rev-vdW-DF2 predicts that Rh(hfac)(CO)2* → Rh(hfac)(CO)* + CO* on Rh(111) + 10.2 Si/nm² (1.57 nm² cell, hfac: hexafluoroacetylacetonate) (remark: the barrier may be too high, as the path starts above the reactants' lowest state) has a TS Rh···C distance (bond cleavage) of 2.54 Å, a magnitude of the TS imaginary frequency with the slab atoms held fixed of 116 cm^-1, a net atomic Bader charges summed over the adsorbate in the transition state of -1.71 e and a ZPVE correction to the forward barrier height of -0.06 eV.